| crystal | space group | system | functional | remark | result |
|---|---|---|---|---|---|
| thermal ALD of Al3Sc on Al/Sc-terminated Al3Sc(111) from Sc(N(CH3)2)3, then Al(CH3)2Cl, then H2 | - | doses: 10 Pa for 2 s then 100 Pa for 10 s then 100 Pa for 10 s, with 5 s purges | a mean-field microkinetic model on optB88-vdW//rev-vdW-DF2 (worse than guessing on published processes) | this model missed its lab check; growth from the precursor alone may be false; the model has no sink for the precursor's carbon, so any that stays limits growth; saturation is unsure, as dense layers rebuild the surface; no growth of Al3Sc, with solid C favoured; that may be false, as this functional puts deposition too far uphill; not yet steady | net Al loading per cycle at T = 200 °C -0.024 atoms/nm²; net Sc loading per cycle at T = 200 °C -0.0080 atoms/nm² |
| alpha-quartz SiO2 | P3221 | (C_O–B_Si) defect complex, global-minimum configuration found for each charge state | r²SCAN | the supercell may bias an open shell's anisotropy; not checked against measurements | P_min (q = -1, EF at VBM), lowest principal value of the elastic dipole tensor Pij (P > 0 for expansion) -3.0 eV; P2 (principal elastic dipole components ordered P1 ≤ P2 ≤ P3, positive = expansive), q = -1, EF = E_VBM -1.6 eV; largest principal elastic dipole component, q = -1, Fermi level referenced to and set at the VBM (positive sign for lattice dilation) 3.2 eV |
| Ru(0001) (clean surface) | - | Cl atom (bonded to Mo, and to 2 Ru of the surface; one of 2 alike) of intact adsorbed MoCl5, coverage 0.99 × 10¹⁴ cm⁻² | r2SCAN ΔSCF on r2SCAN+rVV10 geometries | not checked against measurements | Cl 2p3/2 binding energy shift relative to Cl bonded to H in gas-phase HCl (work function of the adsorbate-free surface added) -3.53 eV; initial-state contribution to the Cl 2p3/2 core-level shift relative to Cl bonded to H in gas-phase HCl, with the work function of the adsorbate-free surface added 0.94 eV; final-state term of ΔBE(Cl 2p3/2) vs. Cl bonded to H in gas-phase HCl, after adding the work function Φ of the adsorbate-free surface -4.47 eV |
| substitutional nitrogen impurity (N_O) in low-density (5.53 g cm⁻³) amorphous InGaZnO4 | - | at an O site originally bonded to Zn at 2.07 Å, In at 2.09 Å, In at 2.15 Å, Zn at 2.17 Å, Fermi level at the conduction band minimum, against ½N2 and ½O2 | DD-PBE0 | a learned potential made the glass; not checked against measurements, and a related check on crystals missed; a single hole may be bound too weakly; one site in one model | E_f (q = 0) 4.51 eV |
| a-Si3N4 with 4.3 NH2/nm² and 4.3 NH/nm² | - | reaction N-H* + TaCl5 → N-TaCl4* + HCl, 1.16 nm² supercell | ωB97M-V//r2SCAN+rVV10 | not checked against measurements; its edge-sharing tetrahedra may be unusually reactive; one patch of a glass that a learned potential made; the slab has a lower form | E(separated products) − E(separated reactants) -0.97 eV |
| bcc Mo(110) with an ordered adlayer of one H atom per primitive surface cell | - | primitive 2D unit cell of the surface | LAK + Boltzmann transport | the same calculation in r2SCAN missed its lab check; the layer's order was imposed; the layer has no moiré or disorder to scatter from | non-specularity 1 − p of electron scattering (0 if specular) 0.090; direction-averaged (ρ − ρ_bulk)·d per surface of a thick film 0.98 μΩ cm nm; Δρ·d per surface, thick-film limit, I ∥ [001] 1.03 μΩ cm nm; Δρ·d per surface, thick-film limit, I ∥ [1-10] 0.94 μΩ cm nm |
| MoP2 | Cmc21 | axes a < c < b | r2SCAN + Boltzmann transport with electron-phonon scattering | this method missed its lab check on Hall coefficients for a constant mean free path; so anisotropic that a polycrystal's value can lie far from the mean | ordinary RH at 295 K (H ∥ a, low-field limit, negative if electron-like) -33.4 ×10⁻¹⁰ m³/C; weak-field ordinary Hall coefficient at 295 K with the magnetic field along the b axis -6.86 ×10⁻¹⁰ m³/C; low-field ordinary Hall coefficient RH at 295 K for B ∥ c -28.8 ×10⁻¹⁰ m³/C; direction-averaged ordinary low-field Hall coefficient RH at 295 K (negative for electrons) -23.0 ×10⁻¹⁰ m³/C; phonon-limited Hall mobility at 295 K from direction-averaged transport coefficients 58 cm²/Vs |
| gaseous S(OMe)2⁻ | - | doublet, anion of: dimethoxosulfur | ωB97X-D3(BJ) | - | zero-point energy 2.216 eV |
| 4H-SiC | P63mc | Ni_Si defect, 4H stacking, Q = -2 e, electron spin 1, hexagonal (h) Si position, defect symmetry ≈ C_3v | HSE | - | spin population summed over all C atoms 0.34 electrons; spin population summed over all Ni atoms 1.55 electrons; spin population summed over all Si atoms 0.10 electrons |
| the reaction OH* → H* + O* on Ni/Si-terminated NiSi(111) | - | - | rev-vdW-DF2 | this method missed its lab check | activation energy from the adsorbed reactant 0.93 eV |
| O vacancy decorated with H and F near the interface of amorphous HfO2 on amorphous InGa3Zn2O8 | - | 0.7 Å deep in a-InGa3Zn2O8, measured from interface 1 | TASK | one site in one model; the glass itself may hold the carrier; the passivant doesn't stay bonded at the defect; the same calculation in HSE06 missed its lab check | thermodynamic charge-state transition energy (+2/0) measured from the valence band top of amorphous InGa3Zn2O8 2.56 eV |
| CsCl-type TiOs | - | r2SCAN-optimized geometry | GGA-PBEsol | - | ρλ at constant λ 19.0 ×10⁻¹⁶ Ω m² |
| C14 Laves phase CsNa2 | P63/mmc | r2SCAN structure | r2SCAN + Boltzmann transport with a constant mean free path | this method missed its lab check | 295 K Hall concentration (unsigned, from the mean Hall coefficient) 0.976 ×10²² cm⁻³; μ_Hall/ℓ (T = 295 K, MFP ℓ in nm) 1.77 cm²/Vs |
| the aqueous cleavage of the Si-Si bond of SiH2(OH)-SiF3 (a cluster model of silicon) by OH⁻ | - | 3 further explicit waters, etchant at 1 mol/L, associative path | ωB97M-V/SMD//B3LYP-D4 | this method missed its lab check; the change with temperature is unreliable | ΔG‡(80 °C, largest rise from reactants or any earlier minimum) 52.7 kJ/mol; log10 of the Eyring rate constant per bond (s⁻¹) at 80 °C and 1 M etchant 5.1 |
| W | - | r2SCAN-optimized geometry | PBEsol + Boltzmann transport with a constant mean free path | the same calculation in r2SCAN missed its lab check; the mean Hall coefficient's sign depends on the scattering that is assumed | weak-field ordinary Hall coefficient at 295 K -0.797 ×10⁻¹⁰ m³/C |
| amorphous indium gallium zinc oxide with an atomic ratio of In:Ga:Zn = 5:1:6 | - | O atom (bonded to 2 In and 2 Zn; 3.71 Å from the defect) at interstitial H (charge +1; as a hydroxyl; nearest metals Zn at 2.3 Å, In at 2.4 Å, In at 2.5 Å, Zn at 2.6 Å and In at 3.0 Å) | r²SCAN | not checked against measurements; a learned potential made the glass; without the cell's charged background, about 0.2 eV higher per unit of positive charge; with the core hole its sign may differ | O 1s binding energy shift without final-state effects, relative to the O average in the defect-free film 0.26 eV; change in the atom's initial-state O 1s binding energy on introducing the defect 0.25 eV |